Calculations on Nb6FeCo (Pm-3) with DFT-r2SCAN yield a NN Nb–Nb separation of 2.54 Å, a distance between the nearest niobium and cobalt atoms of 2.84 Å and a distance between the nearest niobium and iron atoms of 2.84 Å.
With DFT-r2SCAN, we obtain for Zr6AlAs2 (P-62m) a distance between the nearest zirconium and aluminum atoms of 2.70 Å and a distance between the nearest zirconium and arsenic atoms of 2.80 Å.
Calculations on LaZnInTe3 (P21/m) with r²SCAN+rVV10 yield a distance between the nearest zinc and tellurium atoms of 2.65 Å, a distance between the nearest lanthanum and tellurium atoms of 3.20 Å and a distance between the nearest indium and tellurium atoms of 3.30 Å.
Calculations on Sr2La2MgRuO8 (P4/mmm) with DFT-r2SCAN yield a distance between the nearest magnesium and oxygen atoms of 1.94 Å, a distance between the nearest ruthenium and oxygen atoms of 1.94 Å, a distance between the nearest strontium and oxygen atoms of 2.34 Å and a distance between the nearest lanthanum and oxygen atoms of 2.51 Å.
Calculations on Y5Ir3 (P4/ncc) with DFT-r2SCAN yield a distance between the nearest yttrium and iridium atoms of 2.85 Å.
Calculations on BaNiF5 (Immm) with r²SCAN+U yield a distance between the nearest nickel and fluorine atoms of 1.79 Å and a distance between the nearest barium and fluorine atoms of 2.78 Å.
Calculations on RbAgPuS3 (P21/m) with r²SCAN+rVV10 yield a distance between the nearest silver and sulfur atoms of 2.51 Å, a distance between the nearest plutonium and sulfur atoms of 2.64 Å and a distance between the nearest rubidium and sulfur atoms of 3.36 Å.
Calculations on Li2CoCrO4 (P2/m) with r²SCAN+U yield a distance between the nearest cobalt and oxygen atoms of 1.94 Å, a distance between the nearest chromium and oxygen atoms of 1.98 Å and a distance between the nearest lithium and oxygen atoms of 2.08 Å.
Calculations on YZrB4 (P6/mmm) with DFT-r2SCAN yield a NN B–B separation of 1.86 Å, a distance between the nearest zirconium and boron atoms of 2.55 Å and a distance between the nearest yttrium and boron atoms of 2.71 Å.
Calculations on NbCoB (Pnma) with DFT-r2SCAN yield a distance between the nearest cobalt and boron atoms of 2.11 Å and a distance between the nearest niobium and boron atoms of 2.44 Å.
Calculations on Ca2ThNpN4 (P2/m) with DFT-r2SCAN yield a distance between the nearest neptunium and nitrogen atoms of 2.40 Å, a distance between the nearest thorium and nitrogen atoms of 2.46 Å and a distance between the nearest calcium and nitrogen atoms of 2.58 Å.
Calculations on Rb4Tb3BiS8 (R-3m) with r²SCAN+rVV10 yield a distance between the nearest terbium and sulfur atoms of 2.77 Å, a distance between the nearest bismuth and sulfur atoms of 2.83 Å and a distance between the nearest rubidium and sulfur atoms of 3.27 Å.
Calculations on C12H9NO4 (P-1) with r²SCAN+rVV10 yield a distance between the nearest carbon and hydrogen atoms of 1.08 Å, a distance between the nearest carbon and oxygen atoms of 1.21 Å, a NN C–C separation of 1.33 Å and a distance between the nearest carbon and nitrogen atoms of 1.41 Å.
Calculations on TlInGe2Br8 (P-1) with r²SCAN+rVV10 yield a distance between the nearest germanium and bromine atoms of 2.44 Å, a distance between the nearest indium and bromine atoms of 2.59 Å and a distance between the nearest thallium and bromine atoms of 3.27 Å.
With DFT-r2SCAN, we obtain for Sc2RhZn (Fm-3m) a distance between the nearest scandium and rhodium atoms of 2.83 Å and a distance between the nearest scandium and zinc atoms of 2.83 Å.
Calculations on Na2PdSe2 (Immm) with DFT-r2SCAN yield a distance between the nearest palladium and selenium atoms of 2.48 Å and a distance between the nearest sodium and selenium atoms of 3.06 Å.
Calculations on CuCdPtO4 (Imma) with r²SCAN+U yield a distance between the nearest copper and oxygen atoms of 1.99 Å, a distance between the nearest platinum and oxygen atoms of 2.02 Å and a distance between the nearest cadmium and oxygen atoms of 2.17 Å.
With DFT-r2SCAN, we obtain for Ba2Ag3ZnAl4 (P-4m2) a distance between the nearest silver and aluminum atoms of 2.66 Å, a distance between the nearest zinc and aluminum atoms of 2.66 Å and a distance between the nearest barium and silver atoms of 3.54 Å.
With r²SCAN+rVV10, we obtain for RbAgHgCl4 (P21/m) a distance between the nearest mercury and chlorine atoms of 2.40 Å, a distance between the nearest silver and chlorine atoms of 2.65 Å and a distance between the nearest rubidium and chlorine atoms of 3.23 Å.
With DFT-r2SCAN, we obtain for Mn5FeRh6 (Immm) a distance between the nearest iron and rhodium atoms of 2.60 Å and a distance between the nearest manganese and rhodium atoms of 2.61 Å.
With r²SCAN+U, we obtain for SrMg14MnO16 (Pmmm) a distance between the nearest magnesium and oxygen atoms of 1.96 Å, a distance between the nearest manganese and oxygen atoms of 2.01 Å and a distance between the nearest strontium and oxygen atoms of 2.18 Å.
With DFT-r2SCAN, we obtain for RbLa9Ir4O24 (I4/m) a distance between the nearest iridium and oxygen atoms of 1.90 Å, a distance between the nearest lanthanum and oxygen atoms of 2.29 Å and a distance between the nearest rubidium and oxygen atoms of 2.72 Å.
Calculations on C11H15CuN3O5 (P-1) with r²SCAN+rVV10 yield a distance between the nearest nitrogen and copper atoms of 1.90 Å.
With DFT-r2SCAN, we obtain for YMg8Zn4 (I4/mmm) a NN Zn–Zn separation of 2.74 Å, a distance between the nearest magnesium and zinc atoms of 2.80 Å and a distance between the nearest yttrium and magnesium atoms of 3.35 Å.
Calculations on K2Tl3InBr6 (C2/m) with r²SCAN+rVV10 yield a distance between the nearest potassium and bromine atoms of 3.24 Å, a distance between the nearest indium and bromine atoms of 3.28 Å and a distance between the nearest thallium and bromine atoms of 3.29 Å.
With DFT-r2SCAN, we obtain for Ba2Pt (Fm-3m) a distance between the nearest barium and platinum atoms of 3.32 Å.
With DFT-r2SCAN, we obtain for CsLiHfS3 (Cmcm) a distance between the nearest lithium and sulfur atoms of 2.32 Å, a distance between the nearest hafnium and sulfur atoms of 2.58 Å and a distance between the nearest cesium and sulfur atoms of 3.51 Å.
With r²SCAN+U, we obtain for Na2WF6 (P42/mnm) a distance between the nearest tungsten and fluorine atoms of 1.96 Å and a distance between the nearest sodium and fluorine atoms of 2.25 Å.
With r²SCAN+rVV10, we obtain for FrIBr6 (C2/m) a NN Br–Br separation of 2.39 Å, a distance between the nearest iodine and bromine atoms of 2.69 Å and a distance between the nearest francium and bromine atoms of 3.64 Å.
With r²SCAN+U, we obtain for hexagonal FeScO3 a distance between the nearest iron and oxygen atoms of 1.94 Å and a distance between the nearest scandium and oxygen atoms of 2.14 Å.
Calculations on NaPbAcCl6 (P42nm) with r²SCAN+rVV10 yield a distance between the nearest sodium and chlorine atoms of 2.79 Å, a distance between the nearest lead and chlorine atoms of 2.86 Å and a distance between the nearest actinium and chlorine atoms of 2.88 Å.
With r²SCAN+U, we obtain for Ba6Y3Cu6Co3O22 (P2/m) a distance between the nearest cobalt and oxygen atoms of 1.78 Å, a distance between the nearest copper and oxygen atoms of 1.94 Å, a distance between the nearest yttrium and oxygen atoms of 2.39 Å and a distance between the nearest barium and oxygen atoms of 2.71 Å.